* HfO2 (P4_2/nmc), biaxially strained by -3% in the (001) plane, cell otherwise fixed: PBEsol theoretical band gap 4.4 eV [experiment: unstrained HfO2 (monoclinic, P21/c): band gap 5.8 eV]
* spinel Al2HgS4: PW91 theoretical band gap 1.4 eV
* ordered Sn1.5Ge0.5C (I-4m2): PBE density of states within about 0.2 eV of the Fermi level 0.125 states/eV per atom, shear modulus (Hill average) 44.66 GPa, Young's modulus (Hill average) 113.6 GPa, elastic constant C11 139.3 GPa, elastic constant C12 53.75 GPa, elastic constant C13 59.87 GPa
* Pd10HfCa (P6/mmm): PET-OMat-S (machine-learned potential) volume 18 Å³ per atom
* Hf2CaBaO6 (P4/mmm): LDA mean electron mass 0.45 electron masses
* RuCo (Pmm2): PBE (remark: doubtful: it includes the strain energy of another functional's geometry) energy of formation 0.2 eV per atom
* Mo3P (I-42m), +1% biaxial strain in the (001) plane: PBE density of states within about 0.4 eV of the Fermi level 0.727 states/eV per atom, energy relative to the unstrained cell 3.589 meV/atom, mean in-plane stress, positive in tension 4.028 GPa
* Al2GeSiO7 (Cm): r²SCAN mean electron mass 0.46 electron masses